{"compound": "4H-SiC", "space_group": "P63mc", "system": "Sc on Si's site next to interstitial C, 4H polytype, charge 0, spin 1/2, on the quasi-cubic site of Si, about Cs symmetry, nucleus: Sc with 6 C at 2.09 to 2.61 Å, part of the defect, 2.34 Å from the atom with the most spin", "method": "DD-PBE0 on HSE06 geometries", "∫(ρ↑ − ρ↓) dV over the atom's Voronoi cell [electrons]": 0.146}
{"compound": "germanium-I", "system": "nearest-neighbor N_{Ge}–V_{Ge} pair, at the measured lattice, charge 0, spin 1/2, about Cs symmetry, nucleus: Ge with 4 Ge at 2.45 to 2.46 Å, 4.13 Å from the atom with the most spin", "method": "HSE06", "remark": "probably depends on the cell's size; sensitive to the k-mesh", "∫(ρ↑ − ρ↓) dV over the atom's Voronoi cell [electrons]": 0.036, "s contribution to the site's PAW-sphere spin magnetisation [electrons]": 0.002, "spin-up minus spin-down p occupation in the atom's PAW sphere [electrons]": 0.020, "N_d↑ − N_d↓ in the atom's PAW sphere [electrons]": 0.001}
{"compound": "hafnia", "space_group": "Pca2_1, no. 29", "system": "nearest-neighbor F_{O}–Y_{Hf} pair, charge +1, spin 1/2, on the O site with 3 Hf at a mean 2.10 Å, about C1 symmetry, nucleus: F with 2 Hf at 2.18 to 2.23 Å, 1 Y at 2.20 Å and 1 O at 2.40 Å, part of the defect, 3.16 Å from the atom with the most spin", "method": "r²SCAN on HSE06 geometries", "remark": "the electron may be partly the host's own", "∫(ρ↑ − ρ↓) dV over the atom's Voronoi cell [electrons]": -0.001}
{"compound": "diamond cubic silicon", "system": "nearest-neighbor Ga_{Si}–Co_{i} pair, charge 0, spin 1, about C3v symmetry, nucleus: Si with 4 Si at 2.34 to 2.39 Å and 1 Co at 2.45 Å, 2.45 Å from the atom with the most spin, mean of 3 alike", "method": "r²SCAN on HSE06 geometries", "∫(ρ↑ − ρ↓) dV over the atom's Voronoi cell [electrons]": 0.030}